Relaxed structures from a DFT study of CH2F2 adsorbed on bare monoclinic HfO2(-111)

They can include metastable forms and reference structures, such as a clean host or a free molecule. Learned potentials proposed many of the starting structures, and made any amorphous part.

A slab (CF2H2Hf36O72), relaxed in r2SCAN+rVV10 with the first 36 atoms held:
113
Lattice="11.8704 0 0 -4.9449 11.0328 0 0 0 26" pbc="T T F"
O 7.925 3.174 5
O 2.319 6.852 5
O -3.286 10.529 5
O 10.59 0.415 5.448
O 4.985 4.093 5.448
O -0.62 7.771 5.448
O 4.385 0.5 5.553
O -1.22 4.177 5.553
O 5.045 7.855 5.553
O 8.164 0.628 5.949
Hf 9.442 2.306 5.904
O 2.559 4.306 5.949
Hf 3.837 5.984 5.904
O -3.046 7.983 5.949
Hf -1.768 9.662 5.904
O 1.771 1.988 6.135
O 8.036 5.665 6.135
O 2.431 9.343 6.135
Hf 3.791 2.556 6.16
Hf -1.815 6.234 6.16
Hf 4.451 9.911 6.16
Hf 6.25 0.095 6.445
Hf 0.579 0.316 6.425
Hf 0.645 3.773 6.445
Hf 6.844 3.994 6.425
Hf 6.91 7.45 6.445
Hf 1.239 7.671 6.425
O 5.826 2.099 6.943
O 0.221 5.776 6.943
O 6.486 9.454 6.943
O -0.571 2.208 7.154
O 5.695 5.886 7.154
O 0.089 9.564 7.154
O 8.513 3.061 7.492
O 2.908 6.738 7.492
O -2.697 10.416 7.492
O 3.737 2.889 8.131
O -1.867 6.578 8.131
O 4.396 10.251 8.13
O 6.637 0.182 8.496
O 1.033 3.858 8.495
O 7.297 7.537 8.499
O 0.226 0.263 8.734
O 6.492 3.939 8.734
O 0.887 7.619 8.733
Hf 5.488 2.02 9.033
Hf -0.122 5.703 9.031
Hf 6.145 9.382 9.043
O 4.213 0.43 9.201
O -1.395 4.11 9.181
O 4.877 7.783 9.201
Hf -0.29 2.24 9.268
Hf 5.981 5.917 9.273
Hf 0.377 9.596 9.273
Hf 8.539 3.542 9.498
Hf 2.934 7.216 9.499
Hf -2.672 10.883 9.5
O 9.645 1.675 9.584
O 4.036 5.346 9.566
O -1.562 9.025 9.579
Hf 8.377 0.075 9.747
Hf 2.77 3.76 9.734
Hf -2.842 7.437 9.748
O 1.762 1.834 10.041
O 8.031 5.519 10.042
O 2.422 9.193 10.045
O 7.222 1.918 10.282
O 1.614 5.595 10.277
O -3.982 9.276 10.282
O 4.519 2.886 10.645
O -1.092 6.556 10.648
O 5.157 10.234 10.639
O -0.246 2.767 11.267
O 5.995 6.362 11.283
O 0.409 10.084 11.28
O 8.826 3.576 11.618
O 3.221 7.239 11.614
O -2.382 10.927 11.631
O 8.038 0.005 11.847
O 2.431 3.68 11.823
O -3.184 7.365 11.839
Hf 1.423 1.784 12.294
Hf 7.61 2.012 12.332
Hf 2.005 5.679 12.329
Hf 2.073 9.135 12.346
Hf 7.674 5.467 12.351
Hf -3.606 9.369 12.358
O 0.191 0.137 12.516
Hf 4.465 3.222 12.615
Hf -1.139 6.904 12.615
O 0.881 7.466 12.624
Hf 5.112 10.573 12.632
O 6.487 3.792 12.654
O 6.338 8.816 12.745
O 5.695 1.477 12.84
Hf -1.188 3.476 12.859
O 0.102 5.149 12.868
Hf 5.073 7.152 12.86
Hf -0.521 10.824 12.868
O 9.47 1.626 13.229
O 3.863 5.271 13.229
O -1.702 8.94 13.2
O 3.259 1.686 13.327
O -2.333 5.36 13.326
O 3.92 9.018 13.33
O 0.326 2.562 13.765
O 6.596 6.298 13.776
O 0.994 9.954 13.776
F -3.837 10.028 14.858
H 0.364 0.884 14.989
F 5.856 10.501 14.988
C -4.756 10.917 15.393
H -4.715 10.806 16.474

A slab (CF2H2Hf36O72), relaxed in r2SCAN+rVV10 with the first 36 atoms held:
113
Lattice="11.8704 0 0 -4.9449 11.0328 0 0 0 26" pbc="T T F"
O 7.925 3.174 5
O 2.319 6.852 5
O -3.286 10.529 5
O 10.59 0.415 5.448
O 4.985 4.093 5.448
O -0.62 7.771 5.448
O 4.385 0.5 5.553
O -1.22 4.177 5.553
O 5.045 7.855 5.553
O 8.164 0.628 5.949
Hf 9.442 2.306 5.904
O 2.559 4.306 5.949
Hf 3.837 5.984 5.904
O -3.046 7.983 5.949
Hf -1.768 9.662 5.904
O 1.771 1.988 6.135
O 8.036 5.665 6.135
O 2.431 9.343 6.135
Hf 3.791 2.556 6.16
Hf -1.815 6.234 6.16
Hf 4.451 9.911 6.16
Hf 6.25 0.095 6.445
Hf 0.579 0.316 6.425
Hf 0.645 3.773 6.445
Hf 6.844 3.994 6.425
Hf 6.91 7.45 6.445
Hf 1.239 7.671 6.425
O 5.826 2.099 6.943
O 0.221 5.776 6.943
O 6.486 9.454 6.943
O -0.571 2.208 7.154
O 5.695 5.886 7.154
O 0.089 9.564 7.154
O 8.513 3.061 7.492
O 2.908 6.738 7.492
O -2.697 10.416 7.492
O 3.738 2.895 8.129
O -1.871 6.571 8.136
O 4.397 10.242 8.131
O 6.636 0.179 8.495
O 1.028 3.86 8.498
O 7.301 7.536 8.5
O 0.225 0.259 8.735
O 6.492 3.942 8.735
O 0.886 7.619 8.731
Hf 5.486 2.023 9.031
Hf -0.128 5.707 9.044
Hf 6.151 9.375 9.034
O 4.213 0.432 9.196
O -1.392 4.107 9.204
O 4.876 7.785 9.196
Hf -0.286 2.239 9.271
Hf 5.982 5.919 9.274
Hf 0.371 9.593 9.27
Hf 8.538 3.536 9.5
Hf 2.935 7.214 9.496
Hf -2.673 10.894 9.498
O 9.64 1.667 9.568
O 4.04 5.348 9.577
O -1.568 9.029 9.576
Hf 8.373 0.076 9.738
Hf 2.765 3.755 9.738
Hf -2.826 7.427 9.763
O 1.762 1.841 10.034
O 2.42 9.191 10.045
O 8.027 5.516 10.054
O 7.217 1.912 10.275
O 1.619 5.599 10.273
O -3.987 9.268 10.287
O 4.514 2.884 10.643
O 5.176 10.238 10.645
O -1.084 6.57 10.662
O -0.268 2.698 11.281
O 6.001 6.399 11.282
O 0.4 10.075 11.278
O 8.817 3.551 11.611
O 3.214 7.253 11.618
O -2.393 10.935 11.615
O 8.031 -0.001 11.829
O 2.424 3.679 11.827
O -3.17 7.358 11.863
Hf 1.404 1.787 12.347
Hf 7.605 2 12.327
Hf 7.67 5.455 12.347
Hf 1.996 5.684 12.323
Hf 2.072 9.134 12.331
Hf -3.602 9.367 12.336
O 0.215 0.112 12.645
Hf 4.459 3.224 12.611
O 6.478 3.788 12.635
Hf 5.121 10.575 12.615
Hf -1.151 6.887 12.678
O 0.884 7.467 12.661
O 5.691 1.475 12.832
O 0.085 5.136 12.799
O 6.351 8.829 12.837
Hf -1.197 3.465 12.865
Hf 5.075 7.15 12.87
Hf -0.541 10.837 12.854
O 9.467 1.594 13.228
O 3.859 5.28 13.224
O -1.735 8.996 13.225
O 3.266 1.686 13.324
O -2.352 5.319 13.313
O 3.919 9.04 13.33
O 0.326 2.605 13.774
O 6.586 6.275 13.774
O 0.983 9.96 13.773
F -0.811 6.912 15.013
H 0.285 8.62 15.133
C -0.279 7.965 15.8
F -1.328 8.616 16.331
H 0.286 7.472 16.591
